Q: What does DFT-r2SCAN give for Ni2AuAl [P4/mmm, No. 123]?
A: The width of hyperbolic range is 0.00 eV and the mean interband ε2 from 800 to 2500 nm is 52.

Task: estimate the DFT-r2SCAN result for YAg6Al6 [Immm].
Answer: width of hyperbolic range 0.00 eV and mean interband ε2 from 800 to 2500 nm 58

Q: What does r2SCAN+rVV10 give for InSnSb [P3m1, No. 156]?
A: The width of hyperbolic range is 0.00 eV and the mean interband ε2 from 800 to 2500 nm is 69.

Task: estimate the DFT-r2SCAN result for Sr2MgPt3Sn4 [P-4m2, No. 115].
Answer: width of hyperbolic range 0.00 eV and mean interband ε2 from 800 to 2500 nm 25

Q: What does DFT-r2SCAN give for CaPt4Sn2 [P4_2/mnm, No. 136]?
A: The width of hyperbolic range is 0.00 eV and the mean interband ε2 from 800 to 2500 nm is 33.

Task: estimate the DFT-r2SCAN result for YAu4Ga [P2/m, No. 10].
Answer: width of hyperbolic range 0.00 eV and mean interband ε2 from 800 to 2500 nm 54

Q: What does DFT-r2SCAN give for Ba2Pd4ZnAs3 [P-4m2, No. 115]?
A: The width of hyperbolic range is 0.00 eV and the mean interband ε2 from 800 to 2500 nm is 24.

Task: estimate the DFT-r2SCAN result for La6Ru2Au [C2/m, No. 12].
Answer: width of hyperbolic range 0.00 eV and mean interband ε2 from 800 to 2500 nm 43

Q: What does DFT-r2SCAN give for Sr2Pd3In2 [C2/m]?
A: The width of hyperbolic range is 0.00 eV and the mean interband ε2 from 800 to 2500 nm is 35.

Task: estimate the DFT-r2SCAN result for SrMgAgIn2 [Imm2, No. 44].
Answer: width of hyperbolic range 0.00 eV and mean interband ε2 from 800 to 2500 nm 19

Q: What does DFT-r2SCAN give for KRuRhAs2 [I-4m2, No. 119]?
A: The width of hyperbolic range is 0.04 eV and the mean interband ε2 from 800 to 2500 nm is 5.3.

Task: estimate the DFT-r2SCAN result for La3IrAu [Cmcm].
Answer: width of hyperbolic range 0.00 eV and mean interband ε2 from 800 to 2500 nm 42